r²SCAN+rVV10 predicts that monoclinic TaTe2(20-1) on a C49 ZrSi2(010) substrate has a shortest film–substrate distance of 2.83 Å and a contact potential Vc of 1.52 eV. r²SCAN+rVV10 predicts that orthorhombic Cu2GeTe3(121) on a hexagonal LaBr3(10-10) substrate has a shortest film–substrate distance of 3.26 Å and an interfacial dipole energy of -0.27 eV. r²SCAN+rVV10 gives cubic Cu3Au(110) on an orthorhombic Ba3P4(100) substrate a shortest film–substrate distance of 2.24 Å and an interfacial dipole energy of 1.57 eV. r²SCAN+rVV10 predicts that monoclinic CuAl(10-1) on a trigonal BaMg2Sb2(0001) substrate has a shortest film–substrate distance of 2.55 Å and an interfacial dipole energy of 1.10 eV. r²SCAN+rVV10 gives tetragonal Sn(100) on a cubic MgAl2O4(110) substrate a shortest film–substrate distance of 2.18 Å and an interfacial dipole energy of -0.03 eV. r²SCAN+rVV10 gives L21 Co2MnAl(100) on an orthorhombic AlO2H(100) substrate a shortest film–substrate distance of 2.12 Å and an interfacial dipole energy of 1.53 eV. r²SCAN+rVV10 gives fcc Th(100) on an orthorhombic In4Se3(100) substrate a shortest film–substrate distance of 2.84 Å and an interfacial dipole energy of -1.17 eV. r²SCAN+rVV10 gives Fm-3m TaN(100) on R3c LiNbO3(11-20) a shortest film–substrate distance of 1.99 Å.